{"compound": "amorphous SiO₂ slab with 2.1 –OSiMe3/nm² and 2.1 OH/nm² on its surface", "system": "O atom (in C5H8O2; bonded to H and C; donating an H bond to O) of reacted acetylacetone (enol) (turned into C6H11O2 (with CH3 from the slab, on Si)), coverage 0.69 per nm²", "method": "r2SCAN+rVV10", "remark": "one small patch, and a learned potential made the glass; the surface is metastable, as it has a lower form; other products may be lower", "O-H bond distance [Å]": 0.98, "O-C bond distance [Å]": 1.36, "H-bond distance between its own H and the accepting O atom [Å]": 1.82, "height along the surface normal, measured from the adsorbate-free slab's topmost heavy atom [Å]": 1.6}
{"compound": "hydroxylated m-ZrO₂(001) at a bridging OH coverage of 7.5 nm⁻²", "system": "O atom (in C6H17HfN2O; bonded to H and Hf, and to Zr of the surface) of the adsorbed product of the step O-Hf(NEtMe)3* + H2O → O-Hf(NEtMe)2(OH)* + HNEtMe (earlier: Hf(NEtMe)4 binds at O-H and loses NEtMe as HNEtMe), coverage 0.93 per nm²", "method": "r2SCAN+rVV10", "remark": "the product may have lower forms", "O-H bond distance [Å]": 0.96, "O-Hf bond distance [Å]": 2.09, "O–Zr(surf) bond length [Å]": 2.30, "height along the surface normal, measured from the adsorbate-free slab's topmost heavy atom [Å]": 0.9}